orthorhombic iron boride FeB [#63], under uniaxial strain of +1.5% in the [010] direction by TPSS → net magnetic moment 0.75 μB per atom [lab value: unstrained FeB (FeB type, Pnma): saturation moment per atom = 0.56 μB (bulk magnetic measurements)]